Crystal & Symmetry & System & Method & Remark & Result \\
\hline
Pd5Mn2Si & Pbam & with the lattice vectors of Mn2Ni5Si & vdW-DF2 & - & density of states within about 0.4 eV of the Fermi energy 0.622 states/eV per atom; spin polarisation near the Fermi level -38.46 %; largest single-site spin moment (m_max) 3.481 μ_B \\
Cu3Pt5 & P4/mmm & - & HSEsol & - & mean atomic volume 14 Å^3/atom \\
RuMnV4 & P4/mmm & - & MACE-MPA-0 (machine-learned potential) & - & C44 101.4 GPa; ν (Hill average) 0.313; speed of sound (longitudinal, polycrystalline) 7.197 km s⁻¹; polycrystalline shear wave velocity 3.754 km s⁻¹; Debye temperature ΘD from the average sound velocity 531.3 K \\
Mn3Al3SiGe2 & Fmm2 & - & HSE & - & lattice constant a 4.308 angstrom; lattice parameter b 12.93 angstrom; lattice constant c 7.960 angstrom; density 6.278 g/cm3; avg. NN distance rNN 2.452 angstrom \\
NbHfO4 & Pc & - & GGA-PBEsol & - & density 8.744 g/cm3; avg. NN distance rNN 2.052 angstrom; lattice constant a 4.999 angstrom; lattice parameter b 4.944 angstrom; lattice constant c 5.155 angstrom; conventional-cell β 90.45 deg \\
PbCd2SeTe2 & P3m1 & - & HSE & doubtful & me* 0.23 m0 \\
Fe5PdPt6 & Immm & - & GGA-PBEsol & - & density 15.74 g/cm3; avg. NN distance rNN 2.631 angstrom; lattice constant a 3.813 angstrom; lattice parameter b 7.521 angstrom; lattice constant c 11.45 angstrom; ⟨d⟩ from the Pd site to its 12 NNs 2.724 angstrom \\
Rh4As4Te3Se & R3 & - & HSE & - & me* 0.35 m0 \\
In5AlP4Bi2 & P3m1 & - & r²SCAN & - & heat of formation -0.2 eV atom⁻¹ \\
LuBiC3N6 & R3 & +2% biaxial strain in the (0001) plane, other dimensions held & r²SCAN & - & E_strained − E_unstrained 3.105 meV per atom; average in-plane normal stress (+ tensile, − compressive) 1.907 GPa \\
CrMo2NbN2 & P4mm & +2% biaxial strain parallel to (001) & GGA-PBEsol & - & mean atomic volume 12 Å^3/atom \\
Fe2Pt3Pd7 & C2/m & +1.8% shear strain between [010] and [100] & EAM (force field) & - & E_strained − E_unstrained 1.078 meV per atom; shear stress component 1.360 GPa \\